First-principles data

| Crystal | Symmetry | Method | per-atom electron population of the occupied Cs(5p) states | DOS-weighted average of E − E_VBM over occupied Cs 5p states [eV] | per-atom electron population of the occupied Al(3p) states | DOS-weighted average of E − E_VBM over occupied Al 3p states [eV] | per-atom electron population of the occupied Mo(4d) states | DOS-weighted average of E − E_VBM over occupied Mo 4d states [eV] |
|---|---|---|---|---|---|---|---|---|
| CsAlMo2O8 | P-3m1 | DFT (r2SCAN) | 6.0 | -5.55 | 0.6 | -4.38 | 3.4 | -3.67 |